DFT results

At the a dielectric-dependent hybrid+SOC level, the Na$_{0.5}$Ag$_{0.5}$TaO$_{3}$/Ba$_{0.5}$Pb$_{0.5}$Hf$_{0.25}$Ti$_{0.75}$O$_{3}$ interface, strained to Ba$_{0.5}$Pb$_{0.5}$Hf$_{0.25}$Ti$_{0.75}$O$_{3}$ (001) shows a valence band offset (Na$_{0.5}$Ag$_{0.5}$TaO$_{3}$ relative to Ba$_{0.5}$Pb$_{0.5}$Hf$_{0.25}$Ti$_{0.75}$O$_{3}$) of -0.268 eV, a calculated E$_{g}$(Na$_{0.5}$Ag$_{0.5}$TaO$_{3}$) of 3.514 eV and a calculated E$_{g}$(Ba$_{0.5}$Pb$_{0.5}$Hf$_{0.25}$Ti$_{0.75}$O$_{3}$) of 2.767 eV.

According to r2SCAN+rVV10, a bilayer of LaGeI has a work of separation of 0.219 J m-2, a shear stiffness of 9.2 GPa/nm and a gap between the layers' outermost nuclei of 3.373 Å.

At the r2SCAN with HSE06 band edges level, an Y$_{5}$Sn$_{3}$/α-Ga$_{2}$O$_{3}$(0001) stack (remark: this method failed its lab check) shows an n-type barrier height of -0.35 eV and a p-type barrier height of 4.98 eV.

At the r²SCAN level, a Tl/CdSe(000$\bar{1}$) stack shows an areal energy density of the interface of -0.05 J m-2.

At the a dielectric-dependent hybrid+SOC level, the YGaO$_{3}$/KTa$_{0.5}$Sb$_{0.5}$O$_{3}$ interface, strained to SrTiO$_{3}$ (001) (remark: this method failed a lab check: barrier for electrons) shows a conduction band offset (KTa$_{0.5}$Sb$_{0.5}$O$_{3}$ relative to YGaO$_{3}$) of -0.782 eV.

At the r2SCAN+rVV10 level, Ru(0001) bonded to TaSi$_{2}$(10$\bar{1}$1) (remark: this method failed its lab check) shows a work of separation of 4.59 J m-2, a work of adhesion (capped at twice the metal surface energy) of 4.59 J m-2 and a Young contact angle θ$_{Y}$ of 65 deg.

At the r2SCAN with hybrid band edges level, 4H-SiC covered by Hf$_{0.5}$Sr$_{0.5}$O$_{1.09}$N$_{0.27}$ (remark: a learned potential made the glass; this method failed a lab check: barrier for electrons) shows an electron injection barrier of -0.206 eV.

According to r2SCAN+rVV10, a film of tetragonal K₂PtCl₄ (100) on orthorhombic Ag₂O₃ (110) has a work of separation of 0.51 J m-2, a shortest nearest-neighbor distance across the interface of 2.53 Å and an interface dipole of -2.62 eV.

At the r2SCAN with HSE06 band edges level, an Y$_{5}$Ge$_{3}$/GaAs(100) stack (remark: this method failed its lab check) shows an n-type barrier height of 0.29 eV and a p-type barrier height of 0.93 eV.

At the r2SCAN with HSE06 band edges level, a Ru$_{2}$Si/Si(100) stack, with Al segregated at the interface (remark: this method failed its lab check) shows an n-type barrier height of 0.69 eV and a p-type barrier height of 0.43 eV.

At the r2SCAN+rVV10 with HSE06 band edges level, R$\bar{3}$m Sr$_{3}$V$_{2}$O$_{8}$(0001) on a F$\bar{4}$3m AlAs(110) substrate shows a valence band offset (Sr$_{3}$V$_{2}$O$_{8}$ relative to AlAs) of -2.66 eV and a conduction band offset (Sr$_{3}$V$_{2}$O$_{8}$ relative to AlAs) of 0.59 eV.

According to r2SCAN+rVV10, the Fm$\bar{3}$m MnS(100)/Pnma Ca$_{2}$Si(001) interface has a work of separation of 1.09 J m-2, a shortest nearest-neighbor distance across the interface of 2.47 Å and an interface dipole of 0.85 eV.

At the r2SCAN+rVV10 with HSE06 band edges level, P6/mmm ScB$_{2}$(11$\bar{2}$0)/Pmc2$_{1}$ AlGaN$_{2}$(100) [wurtzite (11-20)] (remark: this method failed a lab check: a barrier's change between two metals on one substrate) shows an n-type barrier height of 1.25 eV and a p-type barrier height of 3.14 eV.

According to r2SCAN with HSE06 band edges, a Rh$_{2}$Ge/CdSe(0001) stack (remark: this method failed a lab check: a barrier's change between two contacts on one III–V crystal; this method failed a lab check: a barrier's change between two nitrides or other such compounds on Si or Ge) has an n-type barrier height of -0.15 eV and a p-type barrier height of 1.56 eV.

At the r2SCAN+rVV10 level, I-4 Ni3P(110) on Pm-3m BaZrO3(100) (remark: this method failed a lab check: work of separation) shows a work of separation of 1.58 J m-2.

According to r2SCAN+rVV10, the R$\bar{3}$m Sb(0001)/Cmcm LaRh(001) interface has a work of separation of 1.83 J m-2, a shortest nearest-neighbor distance across the interface of 2.56 Å and a ΔΦ (Sb relative to LaRh) of 1.20 eV.